Computed values

pristine cobalt (0001) substrate, surface Co atom (bonded to 9 Co, and to N of the adsorbate; 0.2 Å above the adsorbate-free surface's top heavy atom) beside the adsorbed product of the step aniline → NHPh* + H* (aniline dissociates at a bond to H), areal coverage of 1.19 per square nanometer by RPBE ΔSCF on r²SCAN+rVV10 geometries (remark: its lab check passed, but had no case like this; the product may have lower forms; about the mean of a spin-split line) -> ΔE$_B$(Co 2p3/2) relative to the substrate line -0.08 eV
gallium(III) antimonide (space group F$\bar{4}$3m), Na interstitial at the (111) CTB, rotation-type twin, total supercell charge +1 by r²SCAN -> Q$_{Bader}$(Na), lowest-energy fault site 0.82 e, nearest-neighbour distance of Na at the lowest-energy site in the fault 2.894 angstrom, net atomic charge of Na from Bader analysis, far from the fault 0.80 e, shortest interatomic distance to Na at a site far from the fault 2.798 angstrom
otherwise clean GaN(10-10), loss peak (mostly the N-H stretch of NH bonded to three Ga) in the infrared difference spectrum (after less before, reacting groups only, field normal to the surface, 20 cm-1 line width) of the step H* + H* → H2(g) (at two bonded surface atoms (Ga-H and N-H)), computational cell 1.3 nm² in area by r²SCAN+rVV10 (remark: the product may have lower forms) -> vibrational frequency in the harmonic approximation 3428 cm-1
Si$_{0.5}$Ge$_{0.5}$(001)-(2×1) with all other surface sites capped by H, band of the antisymmetric Si-H stretch of SiH3 bonded to Si (4 modes per cell) at the reacting site after the step Si2H6(g) → SiH3* + SiH3* (at the two atoms of one dimer (bare Si and bare Si)), computational cell 2.5 nm² in area by r²SCAN+rVV10 (remark: the product may have lower forms) -> harmonic wavenumber of the lowest mode in the band 2205 cm-1, ν̃_harm of the band's highest-wavenumber component 2211 cm-1
amorphous In-Ga-Zn oxide (In:Ga:Zn = 1:3:6), Ga atom (neighbours O at 1.80, 1.83 and 1.85 Å; H at 1.66 Å; nearest metal Zn at 3.09 Å; 1.66 Å from the defect) at an O vacancy holding two H (charge 0; as two H on metals; the missing O was bonded to 1 In, 1 Ga and 2 Zn; nearest metals Ga at 1.8 Å, Zn at 1.8 Å, Zn at 2.5 Å, In at 2.9 Å and Zn at 3.5 Å) by r²SCAN (remark: such values missed their lab check; a learned potential made the glass; includes a lasting rearrangement of the glass) -> ⁷¹Ga QCC (C_Q) 17.1 MHz, electric field gradient asymmetry parameter 0.55
perovskite-phase SrTiO$_3$ with Ba occupying 3 of the Sr sites in 4 formula units, lowest arrangement found, (001) film at -2% biaxial strain, space group P4mm, pseudocubic axes a ≤ b, single domain at 0 K and fixed strain by LDA (remark: the same calculation in r2SCAN+rVV10 missed its lab check; for one orientation of the dopants; the cell is polar, so this may be a frozen ferroelectric's response; omits the quantum motion that keeps real SrTiO3 non-polar) -> effective dielectric constant perpendicular to the film plane over a ±1 MV/cm field range 32.0, induced out-of-plane polarisation at a field of 1 MV/cm, in the stiffer sense 2.61 μC/cm2, stored energy density U (E = 1 MV/cm, out of plane, stiffer polarity) 1.28 J/cm³
interstitial O at the (211) twin boundary in θ-CuAl2, solute coverage of 2.71 nm⁻² by LAK + Landauer transport (remark: the same calculation in r2SCAN missed its lab check on pure metals' clean boundaries; may include another fault beside the boundary; may not be converged) -> increase in resistance-area product over the clean boundary 0.085 fΩ m², area-specific resistance 1.03 fΩ m², R̄ 49.0 %, specific Landauer conductance (per unit area) 0.4749 ×10¹⁵ S/m²
coincidence interface of IrAl(110) with Ta-terminated WC-type TaN(0001), periodic interface cell with 9:16 surface cells, 5.9° between the lattices, TaN strain -0.4% × -4.2% by RPBE (remark: not checked against measurements; an idealized interface; the partner is strained, as a thick film wouldn't be) -> energy per unit area to cleave the IrAl just behind its interfacial layer 3.2 J m-2
fully strained (unrelaxed in-plane) epitaxial Rh layer on Ag(100) by r²SCAN+rVV10 -> ε = (a$_∥$ − a$_0$)/a$_0$, with a$_0$ from the film's own fcc (100) 7.6 %, equi-biaxial in-plane strain referenced to volume-matched bcc (100) (positive = tensile) -4.1 %
perfect crystal of bcc Mo, pulled normal to (112) at 0 K with the lateral lattice held and no shear, in its smallest cell, which allows no slip by RPBE (remark: not checked against measurements) -> ideal tensile strength σ$_{max}$ (peak normal stress) 39.7 GPa
gaseous GaH(OH2), name: aquahydridogallium by binary-encounter-Bethe (BEB) theory on Hartree-Fock orbitals with an ωB97M-V threshold (remark: not checked against measurements) -> maximum total electron-impact ionization cross section 6.57 Å², electron energy at the ionization cross section maximum 66 eV
beta-Si$_3$N$_4$ (0001) with 6.0 OH and 6.0 NH groups per nm², reaction OH* + EtOH → OEt* + H2O (EtOH = ethanol), surface cell area 1.50 nm², p = 10 Pa by transition-state theory on rev-vdW-DF2//r²SCAN+rVV10 (remark: this method missed its lab check on sticking probabilities; the slab has a lower form) -> log10 of the site-normalised net rate (s⁻¹) at 150 °C, parallel reactions not considered -16.5, log10 of the site-normalised net rate (s⁻¹) at 250 °C, parallel reactions not considered -13.5, log10 of the site-normalised net rate (s⁻¹) at 350 °C, parallel reactions not considered -11.4, log10 of the site-normalised net rate (s⁻¹) at 450 °C, parallel reactions not considered -9.8
wurtzite aluminium nitride, point defect P$_{Al}$, charge -1, spin 1/2, about Cs symmetry, nucleus: P with 2 N at 1.77 Å, part of the defect and with the most spin by DD-PBE0 on HSE06 geometries (remark: this charge is never the stable one) -> Voronoi spin population of the atom 0.501 electrons
V atom occupying the tungsten site next to adsorbed atomic hydrogen in a single 2H-WSe$_2$ layer in vacuum by r²SCAN+rVV10 (remark: the same atoms are lower as another defect; not checked against measurements) -> association energy (neutral pair from neutral constituents, energy cost of separating the pair) 1.38 eV
surface dissociation step SiF$_2$CH$_3$* + * → SiFCH$_3$* + F* on Co/Si-terminated CoSi(100) by optB88-vdW//rev-vdW-DF2 (remark: the same calculation in rev-vdW-DF2 missed its lab check; no saddle was found on the path; the top lies below the separated reactants or products) -> energy of the highest point on the proposed path relative to the adsorbed reactant 0.38 eV
single Ir adatom at an Mg-substituted A-type step of Ir(111), with every second edge atom replaced by Mg by transition-state theory on RPBE with r²SCAN+rVV10's prefactor (remark: the same calculation in r2SCAN+rVV10 missed its lab check on barriers; the adatom is metastable, as it's lower once it enters or rearranges the surface; the added element's arrangement is assumed; the prefactor is assumed, and may be tenfold off) -> exchange rate per path for step descent at 25 °C 1.8e+08 s⁻¹, exchange rate per path for step descent at 100 °C 1.2e+09 s⁻¹, exchange rate per path for step descent at 250 °C 1.1e+10 s⁻¹, exchange rate per path for step descent at 400 °C 3.8e+10 s⁻¹
tetragonal (P4mm) PbTiO$_3$(001) sandwiched between short-circuited Pt(001) electrodes, 17 cation planes thick, ending in TiO2, fcc Pt strained to fit the film, abrupt single-domain model by r²SCAN+rVV10 (remark: the same calculation in HSE06 missed its lab check) -> electron SBH at the interface on the tail side of the polarization vector 0.82 eV, conduction-band offset from the electrode Fermi level (P toward the interface) 0.33 eV, hole injection barrier at the electrode from which the polarization points away 1.20 eV, hole injection barrier at the electrode to which the polarization points 1.69 eV
amorphous SiO2 with 4.1 OH per nm², band of the Si-O stretch of OH bonded to Si (mixed with the bend of OH bonded to Si; one mode per cell) at the reacting site after the step O-H* + Si(nPr)Cl3 → O-Si(nPr)Cl2* + HCl, 1.5 nm² cell by r²SCAN+rVV10 (remark: not checked against measurements; one small patch, and a learned potential made the glass; the product may have lower forms) -> IR intensity per cell with the field normal to the surface 46 km/mol
LiRhIn$_2$ (space group Fm$\bar{3}$m) by RPBE (remark: not checked against measurements) -> (ħω_p)² 44.8 eV²
N on O's site in amorphous InGaZnO4 of low density (4.75 g/cm³), at an O site originally bonded to Ga at 1.84 Å, In at 2.04 Å, In at 2.11 Å, Fermi level at the conduction band minimum, against ½N2 and ½O2 by r²SCAN (remark: a learned potential made the glass; not checked against measurements, and a related check on crystals missed; a single hole may be bound too weakly; one site in one model) -> charged-state formation energy (q = 0) 4.71 eV
reaction Ni(iPr-dad)2* → Ni(CH3CH(CH3)NCHCHNC(CH3)CH3)(iPr-dad)* + H* on Al/Ni-terminated NiAl(110) precovered with 12.2 Al per nm², 1.64 nm² cell, iPr-dad: 1,4-diisopropyl-1,4-diazabutadiene by harmonic transition-state theory on r²SCAN+rVV10//rev-vdW-DF2 (remark: the same calculation in rev-vdW-DF2 missed its lab check on clean surfaces' barriers; may be too fast, as any rise to the separated fragments isn't counted) -> log₁₀ of the forward rate constant k$_f$ (s⁻¹) at 200 °C 10.0, log₁₀ of the forward rate constant k$_f$ (s⁻¹) at 300 °C 10.4, log₁₀ of the forward rate constant k$_f$ (s⁻¹) at 400 °C 10.7, log10 γ at 300 °C, γ = reaction probability per gas-surface collision 0.0
ThCr2Si2-type LaIr$_2$Si$_2$, r2SCAN-relaxed structure by r²SCAN + SOC + Boltzmann transport with a constant mean free path (remark: not checked against measurements) -> [ρ(B) − ρ(0)]/ρ(0) (orbital, B ⊥ J, mean of three axes, Bλ = 100 T nm) 0.36 %, [ρ(B) − ρ(0)]/ρ(0) (orbital, B ⊥ J, mean of three axes, Bλ = 1000 T nm) 16 %, orbital Δρ$_∥$/ρ$_0$ averaged over three axes at Bℓ = 100 T·nm 0.19 %, orbital Δρ$_∥$/ρ$_0$ averaged over three axes at Bℓ = 1000 T·nm 12 %
TiO$_2$:Al,Sb (rutile, 1 Al_Ti + 1 Sb_Ti in 8 f.u.), lowest-energy ordering found, stress-free Imm2 structure, ideal rutile setting with a ≤ b by r²SCAN+rVV10 (remark: not checked against measurements) -> lattice constant a 4.575 angstrom, b 4.575 angstrom, length of lattice vector c 2.961 angstrom, formula unit volume V$_{fu}$ 30.98 Å³, maximum deviation of the cell angles from 90° 0.1 degrees
gas-phase proton-transfer reaction Al(CH$_3$)$_2$Cl + HI → Al(CH$_3$)ClI + CH$_4$ by ωB97M-V//ωB97X-D3(BJ) (remark: this method missed its lab check on activation energies) -> activation enthalpy ΔH‡ at 298 K for the singlet pathway from isolated reactants 18.9 kJ mol⁻¹